First-principles data

Crystal	Case	Method	Remark	Result
the gas-phase reaction Ge(hfac)2 + H2O → Ge(OH)(hfac) + Hhfac	hfac: hexafluoroacetylacetonato	PBE0-D3(BJ)	not checked against measurements; the saddle lies below the separated products; the reactants first form a complex; the barrier from the reactants' complex may be much higher	apparent enthalpy barrier of the single step at 298 K, relative to infinitely separated reactants -13.1 kJ/mol; single-step activation entropy from isolated reactants at T = 298 K, p = 1 bar -157 J/(mol K)
ligand-exchange pathway from TaI₅ + SiH₂Cl₂ to TaHI₄ + SiHCl₂I in the gas phase	-	r2SCAN-D4//ωB97X-D3(BJ)	not checked against measurements	enthalpy of activation at 298 K (singlet pathway, from separated reactants) 66.3 kJ/mol
gas-phase reaction SiCl4 + NH3 → SiCl3(NH2) + HCl	-	PBE0-D3(BJ)	not checked against measurements; the barrier from the reactants' complex may be much higher	apparent enthalpy barrier of the single step at 298 K, relative to infinitely separated reactants 63.3 kJ/mol; single-step activation entropy from isolated reactants at T = 298 K, p = 1 bar -139 J/(mol K)
gas-phase reaction VMe4 + NH3 → VMe3(NH2) + CH4	-	ωB97M(2)//PBE0-D3(BJ)	not checked against measurements; the barrier from the reactants' complex may be much higher	apparent enthalpy barrier of the single step at 298 K, relative to infinitely separated reactants 62.7 kJ/mol